DFT results

| Crystal | Symmetry | System | Method | Remark | Result |
|---|---|---|---|---|---|
| BaSrAs6 | Cm | (100) surface, ending in 2 As over Sr | r2SCAN+rVV10 | - | work function φ 3.58 eV |
| ZnBaO$_2$ | P3$_1$21, #152 | Mn-on-Zn substitution | r2SCAN with HSE06 band edges | - | unpaired-spin count for q = +3 2; unpaired-spin count for q = +2 3; unpaired-spin count for q = +1 4; unpaired-spin count for q = 0 5 |
| Al2O3 | R-3c | Fe migration by the interstitial mechanism, corundum, charge +3, unpaired electrons: 1 | r2SCAN | 1 of the search's elastic bands or relaxations gave no result, which could hide a lower path; If the spin changes on the way, to 3 unpaired electrons, the barrier in r2SCAN in the smaller cell could be as low as 3.35 eV; If the spin changes on the way, to 5 unpaired electrons, the barrier in r2SCAN could be as low as 2.87 eV; In HSE06 the form with 5 unpaired electrons is 0.38 eV lower, and its own barrier is 2.80 eV | energy barrier for migration along [0 0 1] 3.75 eV; activation barrier for 3D migration (upper bound) 3.83 eV |
| (Mg$_{0.881}$Mn$_{0.119}$)$_2$Si | Fm$\bar{3}$m, #225 | random-alloy phase | r2SCAN | - | ΔE$_{mix}$ 21.0 meV per atom; interaction parameter of mixing Ω$_{mix}$ 0.300 eV per shared site; mass density 2.24 g/cm3; unit-cell volume increase over the Vegard value 0.5 % |